{"compound": "orthorhombic Ge1 Li1 O4 Rh1 (101)", "space_group": "#74", "method": "DFT-r2SCAN", "IP [eV]": 5.50}
{"compound": "TlAuS", "space_group": "Cmcm", "system": "(100) surface", "method": "DFT-r2SCAN", "IP [eV]": 4.92}
{"compound": "rhombohedral Al2 Be1 O9 Ta2 (01-12)", "space_group": "#167", "method": "DFT-r2SCAN", "IP [eV]": 7.70}
{"compound": "Hg3V2O6", "space_group": "P21/c", "system": "(10-4) surface", "method": "DFT-r2SCAN", "IP [eV]": 7.09}
{"compound": "2H-AuAlO2 (10-10)", "space_group": "#194", "method": "DFT-r2SCAN", "IP [eV]": 4.78}
{"compound": "cubic Al1 Sb1 (111)", "space_group": "#223", "experimental value": "Al1 Sb1 (F-43m): ionisation energy = 5.2 eV", "method": "r2SCAN+rVV10", "IP [eV]": 5.25}
{"compound": "trigonal P1 S2 Sc2 Tl1 (0001)", "space_group": "#164", "method": "DFT-r2SCAN", "IP [eV]": 3.78}
{"compound": "B1 CdO (100)", "method": "DFT-r2SCAN", "IP [eV]": 4.98}
{"compound": "orthorhombic B1 Li1 O2 (011)", "space_group": "#62", "method": "DFT-r2SCAN", "IP [eV]": 6.52}
{"compound": "Bi2OSe2", "space_group": "P4/nmm", "system": "(001) surface", "method": "r2SCAN+rVV10", "IP [eV]": 5.36}
{"compound": "tetragonal As4 Cd1 Ga2 Si1 (102)", "space_group": "#121", "method": "r2SCAN+rVV10", "IP [eV]": 5.25}
{"compound": "Ga2Se3", "space_group": "Cmc21", "system": "(130) surface", "method": "r2SCAN+rVV10", "IP [eV]": 5.84}
{"compound": "trigonal B2 Mo1 S4 (0001)", "space_group": "#164", "method": "r2SCAN+rVV10", "IP [eV]": 5.53}
{"compound": "hexagonal Se2 W1 (0001)", "space_group": "#187", "experimental value": "Se2 W1 (P63/mmc): ionisation energy = 5.3 eV ((0001) face, photoemission)", "method": "r2SCAN+rVV10", "IP [eV]": 5.33}
{"compound": "CsAlO2", "space_group": "Fd-3m", "system": "(111) surface", "method": "DFT-r2SCAN", "IP [eV]": 2.96}
{"compound": "BeAlSiO3N", "space_group": "P21/m", "system": "(001) surface", "method": "DFT-r2SCAN", "IP [eV]": 6.64}
{"compound": "monoclinic S1 Te2 Zn3 (20-1)", "space_group": "#4", "method": "DFT-r2SCAN", "IP [eV]": 5.72}
{"compound": "In2SeS2", "space_group": "R-3m", "system": "(0001) surface", "method": "r2SCAN+rVV10", "IP [eV]": 6.90}
{"compound": "monoclinic Ca2 Ge2 N6 Sr3 (11-1)", "space_group": "#15", "method": "DFT-r2SCAN", "IP [eV]": 2.67}
{"compound": "γ-Bi2MoO6 (110)", "method": "DFT-r2SCAN", "IP [eV]": 6.30}
{"compound": "monoclinic Ag2 As1 Cd2 Ga1 Te6 (010)", "space_group": "#8", "method": "DFT-r2SCAN", "IP [eV]": 5.16}
{"compound": "TiNb3O6", "space_group": "P6322", "system": "(0001) surface", "method": "DFT-r2SCAN", "IP [eV]": 3.36}
{"compound": "LiAl2F7", "space_group": "C2/c", "system": "(100) surface", "method": "DFT-r2SCAN", "IP [eV]": 7.97}
{"compound": "tetragonal Ca2 Lu1 N1 O2 (001)", "space_group": "#139", "method": "DFT-r2SCAN", "IP [eV]": 1.79}